Computed values

Ca2RhH7 [No. 65]
functional: r²SCAN
density: 2.83 g/cm³
cohesive energy: 3.10 eV/atom